melt-quenched amorphous InGaZnO4 (quench rate 270 K/ps), O atom (bonded to 2 In, 1 Ga and 1 Zn; 3.49 Å from the defect) at interstitial H (charge +1; as a hydroxyl; nearest metals Ga at 2.4 Å, In at 2.6 Å, In at 2.8 Å, Zn at 2.9 Å and Ga at 3.1 Å) by HSE06 on r2SCAN geometries (remark: such values missed their lab check; a learned potential made the glass) => nuclear quadrupole coupling constant C_Q of ¹⁷O 3.15 MHz
SiMeCl3 adsorbed on α-cristobalite SiO2(101) with 2.4 OSiMe3 and 2.4 OH per nm², coverage 0.61 per nm², intact by rev-vdW-DF2//r2SCAN+rVV10 (remark: not checked against measurements; one of several forms of this termination) => E_ads (negative for stable adsorption) -0.37 eV